DFT results

r2SCAN gives a dilute P solute in tetragonal WSi2 [I4/mmm] (remark: it replaces Si; with a chemical potential of -0.46 eV for the replaced atom) a ΔH_sol (elemental solute reference) of 0.06 eV.
r2SCAN predicts that a dilute Ni solute in Sr2Cr3As2O2 [I4/mmm] (remark: it replaces Cr; with a chemical potential of -0.24 eV for the replaced atom) has a ΔH_sol (elemental solute reference) of -0.13 eV.